First-principles data

a nonpolar o-phase (Pbcn) Hf0.5Zr0.5O2 (100) film with 6 layers of metal ions and vacuum on both sides (layered order with alternate Hf and Zr planes, 4.9 × 5.7 × 5.2 Å reference cell for indices, +1.5% biaxial lattice strain, no surface passivation) was studied in r²SCAN+rVV10 (remark: not checked against measurements), where its σ_xx of the identically strained bulk (x ∥ 5.29 Å in-plane lattice vector, tensile > 0) equals 2.75 GPa, its σ_22 for bulk material strained to match the film (axis 2 in-plane and perpendicular to the 5.29 Å cell edge, tension positive) equals 1.76 GPa, its σ_12 magnitude for bulk material strained to match the film (axis 1 along the 5.29 Å cell edge, axis 2 in-plane) equals 0.00 GPa, its diagonal component of the surface stress tensor along the 5.29 Å cell edge (tension positive) equals -4.10 N/m, its surface stress σ_s perpendicular to the 5.29 Å cell vector (negative if compressive) equals -1.15 N/m and its shear surface stress abs(f_12) (axis 1 along the 5.29 Å lattice vector) equals 0.10 N/m.

Within r²SCAN+rVV10, a freestanding HfO2 membrane with (001) faces and 6 cation layers, derived from the antipolar orthorhombic Pbca polymorph (orientation referred to a 10.0 Å × 5.2 Å × 5.0 Å cell, in-plane strain ε_xx = ε_yy = +1.5%, uncovered faces) (remark: not checked against measurements) is found to have a σ_xx of the identically strained bulk (x ∥ 5.29 Å in-plane lattice vector, tensile > 0) of 8.06 GPa, a σ_22 for bulk material strained to match the film (axis 2 in-plane and perpendicular to the 5.29 Å cell edge, tension positive) of 7.13 GPa, a σ_12 magnitude for bulk material strained to match the film (axis 1 along the 5.29 Å cell edge, axis 2 in-plane) of 0.01 GPa, a diagonal component of the surface stress tensor along the 5.29 Å cell edge (tension positive) of -0.46 N/m, a surface stress σ_s perpendicular to the 5.29 Å cell vector (negative if compressive) of 0.11 N/m and a shear surface stress abs(f_12) (axis 1 along the 5.29 Å lattice vector) of 0.00 N/m.